Computed values

Within DFT (LDA), Bi substituting for Sb in Cu3SbS4 [Pmn21] (1 in 4) (remark: doubtful: it includes the strain energy of another functional's geometry) is found to have a substitutional energy of -0.04 eV.

Ga substituting for Sn in Hf2SnGeO8 [Cmm2] (1 in 4) was studied in GAM, where its substitutional energy equals 1.27 eV.

Ti_Mo (site 3 of 4) in W2Mo7Pt3 [Pm] (1 out of 14) was studied in DFT-PBEsol, where its substitutional energy equals -0.55 eV.

Sc_W (next to 6 Se) in TaWSSe3 [P3m1] (1 out of 6) was studied in DFT-r2SCAN (remark: doubtful: it includes the strain energy of another functional's geometry), where its substitutional energy equals -1.03 eV.

Within HSE06+D3(BJ), Cu_Ni in nickel selenide [R-3m] (1 out of 14) is found to have a substitutional energy of 0.26 eV.

Within mBEEF, Hf_Nb in Nb4Mo5 [I4/mmm] (1 out of 12) (remark: doubtful: it includes the strain energy of another functional's geometry) is found to have a substitutional energy of 0.22 eV.

In_Ge (site 2 of 2) in SnGe3O8 [C2] (1 out of 6) was studied in SevenNet-l3i5 (machine-learned potential), where its substitutional energy equals 2.81 eV.

Within DFT-PBEsol, P_C in HfNb2CN2 [I4mm] (1 out of 5) is found to have a substitutional energy of 1.65 eV.

S substituting for O in La2Cd2PSbO2 [P4mm] (1 in 8) was studied in r²SCAN+D3(BJ)-ATM, where its substitutional energy equals 3.54 eV.

Ag_Mo in D019 MoIr3 (1 out of 6) was studied in DFT-PBEsol, where its substitutional energy equals 2.63 eV.

Within DFT-r2SCAN, Be_Ir in IrGe4 [P3121] (1 out of 6) is found to have a substitutional energy of 3.28 eV.

Pt_Rh in V6RhCu [Pm-3] (1 out of 4) was studied in DFT-r2SCAN, where its substitutional energy equals -0.52 eV.

Within r²SCAN+SOC, Hf_Pd in delafossite PdCoO2 [R-3m] (1 out of 7) is found to have a substitutional energy of -3.76 eV.

Within DFT-PBEsol, Pb_Cu (site 1 of 2) in tetragonal Cu3AsS4 (1 out of 15) is found to have a substitutional energy of 0.99 eV.

Within DFT-PBEsol, Cd_In (5-fold site) in Sr3In7Ga4 [P-1] (1 out of 14) is found to have a substitutional energy of 0.03 eV.

Within r²SCAN+SOC, Nb_Ta in YTaGe [I4/mmm] (1 out of 10) (remark: doubtful: it includes the strain energy of another functional's geometry) is found to have a substitutional energy of -0.18 eV.

Within TM, Sn_Ta in tantalum disulfide [R-3m] (1 out of 8) (remark: doubtful: it includes the strain energy of another functional's geometry) is found to have a substitutional energy of 3.05 eV.

Au_Pt (next to 9 Cu and 3 Pt) in PtCu [Pmc21] (1 out of 12) was studied in PET-OMAD-S (machine-learned potential), where its substitutional energy equals 0.16 eV.

S_Se in Pb2SeTe [Pmm2] (1 out of 8) was studied in DFT-PBEsol, where its substitutional energy equals 0.12 eV.

Within DFT-PBEsol, Zr substituting for Ta (site 1 of 2) in Bi4Ta2O11 [P-1] (1 in 4) is found to have a substitutional energy of 0.61 eV.

Within optB86b-vdW, Al_Hg (site 2 of 2) in CdHg3Zn4Te8 [Pmm2] (1 out of 6) (remark: doubtful: it includes the strain energy of another functional's geometry) is found to have a substitutional energy of -0.11 eV.

Br_C (5-fold site) in rhombohedral aluminum carbide [R-3m] (1 out of 27) was studied in DFT-PBEsol, where its substitutional energy equals 4.66 eV.

Pb_Mg in Mg2YPd5 [I4/mmm] (1 out of 8) was studied in DFT-r2SCAN, where its substitutional energy equals 0.95 eV.

In substituting for Si (next to 4 Mo, 1 Si and 4 Ti) in Ti2Mo3Si4 [P21/c] (1 in 16) was studied in r²SCAN+SOC (remark: doubtful: it includes the strain energy of another functional's geometry), where its substitutional energy equals 2.06 eV.